Q: What does r2SCAN+rVV10 give for Sb4Te3 (R-3m, No. 166)?
A: The mean phonon frequency is 92 cm-1, the Debye temperature of the mean phonon frequency is 176 K, the widest phonon gap is 0 cm-1, the zero point energy is 17.0 meV/atom and the isochoric specific heat at 298 K is 0.197 J/(g K).

Task: estimate the r²SCAN result for TiAs (P6_3/mmc, No. 194).
Answer: mean phonon frequency (Ti) 219 cm-1 and mean phonon frequency (As) 192 cm-1

Task: estimate the r2SCAN+rVV10 result for Ba2Mn2Sb2O (P6_3/mmc, No. 194).
Answer: mean phonon frequency (Ba) 90 cm-1, mean phonon frequency (Mn) 173 cm-1, mean phonon frequency (Sb) 105 cm-1 and mean phonon frequency (O) 348 cm-1

Task: estimate the r2SCAN+U result for Ca2NbWO6 (P2_1/c, No. 14).
Answer: mean phonon frequency (Ca) 203 cm-1, mean phonon frequency (Nb) 258 cm-1, mean phonon frequency (W) 170 cm-1 and mean phonon frequency (O) 413 cm-1

Task: estimate the r²SCAN result for MgCd4O5 (I-4).
Answer: mean phonon frequency (Mg) 348 cm-1, mean phonon frequency (Cd) 119 cm-1 and mean phonon frequency (O) 406 cm-1

Task: estimate the r2SCAN+rVV10 result for ordered Hg0.5Cd0.5S (I-42d, No. 122).
Answer: mean phonon frequency (Hg) 56 cm-1, mean phonon frequency (Cd) 98 cm-1 and mean phonon frequency (S) 246 cm-1

Task: estimate the r2SCAN+rVV10 result for Ca3MgSe4 (P4/mmm, No. 123).
Answer: mean phonon frequency (Ca) 188 cm-1, mean phonon frequency (Mg) 145 cm-1 and mean phonon frequency (Se) 129 cm-1

Task: estimate the r²SCAN result for Ba4Al5 (P6_3/mmc, No. 194).
Answer: mean phonon frequency (Ba) 72 cm-1 and mean phonon frequency (Al) 200 cm-1